Calculated properties

We ran r2SCAN+rVV10 on the band of the symmetric Mo-O stretch of O bonded to Al and Mo (one mode per cell) at the reacting site after the step MoO2Cl2 → MoO2Cl* + Cl* on clean Al(111) surface (supercell cross-section 1.1 nm²) (remark: the product may have lower forms) and found that its mean length of the stretching bonds is 1.850 Å and its Cartesian force constant between the bond's two atoms (along the bond) is 20.3 eV/Å². When Li on Ga's site in beta-Ga2O3 in C2/m (charge -1, spin 1/2, on the Ga site with 4 O at a mean 1.84 Å, about Cs symmetry) is calculated with PBEsol on HSE06 geometries, the net spin on all the Ga atoms is -0.01 electrons, the net spin on all the Li atoms is 0.00 electrons and the net spin on all the O atoms is 1.02 electrons. When Ir(CO)/IrSi(011) (b < a < c setting, Si-terminated) with 15.3 Si/nm² preadsorbed (cell cross-section 1.57 nm^2) is calculated with optB88-vdW//rev-vdW-DF2 (remark: the same calculation in rev-vdW-DF2 missed its lab check on clean surfaces; the surface itself rearranges; the layer rearranges into a lower form than its reference; an adsorbed state may be short-lived; the layer is metastable), the formation energy (against Ir(s), CH4(g), H2O(g) and H2(g)) is 0.14 eV and the change in adsorption energy from the clean surface (positive if weaker) is -1.21 eV. We ran HSE06 on r2SCAN geometries on an In atom (neighbours O at 2.11, 2.13, 2.16 and 2.22 Å; nearest metal In at 3.13 Å; 1.75 Å from the defect) with the most spin in its sphere at an O vacancy (charge +1; the missing O was bonded to 2 In and 1 Ga; nearest metals In at 1.8 Å, In at 2.2 Å, Ga at 2.8 Å, In at 3.2 Å and In at 3.5 Å) in amorphous In-Ga-Zn oxide (In:Ga:Zn = 10:1:1) (remark: a learned potential made the glass; it may ionize in a larger cell; this form is never the stable one in HSE06) and found that its net s spin on the atom (in its PAW sphere) is 0.164 electrons, its net p spin on the atom (in its PAW sphere) is 0.087 electrons and its net d spin on the atom (in its PAW sphere) is 0.006 electrons. When an O atom (neighbours Ga at 1.93 Å (which has 4 O), In at 2.08 Å (5 O), In at 2.23 Å (6 O); 1.95 Å from the defect) at an O vacancy (charge +2; the missing O was bonded to 3 In and 1 Zn; nearest metals In at 2.1 Å, In at 2.4 Å, In at 2.7 Å, Zn at 2.8 Å and Zn at 3.4 Å) in amorphous In-Ga-Zn-O (In:Ga:Zn = 2:1:3) is calculated with LAK ΔSCF on r2SCAN geometries (remark: not checked against measurements; a learned potential made the glass; includes a lasting rearrangement of the glass; without the cell's charged background, about 0.2 eV higher per unit of positive charge), the core-level O 1s binding-energy shift (relative to its element's mean in the defect-free film) is 0.32 eV. We ran rev-vdW-DF2 on CH3CH2O adsorbed on Ir(111) precovered with 3.1 acac per nm² (1.61 nm² cell, acac: acetylacetonate) (remark: the layer has a lower arrangement that the search missed; the search may have missed a lower arrangement of the layer) and found that its shortest bond from adsorbate O to surface Ir is 1.99 Å, its longest C-H bond length within the adsorbate is 1.12 Å, its C-C bond length within the adsorbate is 1.52 Å and its C-O bond length within the adsorbate is 1.39 Å. We ran DD-r2SCAN on fluorine incorporated on the tellurium sublattice in CdTe (spin-polarized, total moment 1 μB at charge state 0 and 0 μB at charge state -1) (remark: one charge is never the lowest (negative U); it has rearranged away from the named sites; such values missed their lab check) and found that its vertical photoionization energy (electron release from charge -1) is 1.29 eV, its vertical emission energy if radiative (hole capture at charge -1) is 0.51 eV and its vertical photoionization energy (hole release from charge 0) is 1.78 eV. We ran r²SCAN on an O atom (bonded to 1 In and 2 Ga; 3.24 Å from the defect) at an O vacancy (charge 0; the missing O was bonded to 1 In and 2 Ga; nearest metals Ga at 1.5 Å, In at 1.9 Å, Ga at 2.4 Å, In at 3.2 Å and Ga at 3.6 Å) in amorphous In-Ga-O with In:Ga = 1:2 (remark: not checked against measurements; a learned potential made the glass; with the core hole its sign may differ) and found that its initial-state O 1s binding-energy shift (relative to its element's mean in the defect-free film) is -0.38 eV and its initial-state O 1s binding-energy shift (relative to the same atom without the defect) is -0.39 eV.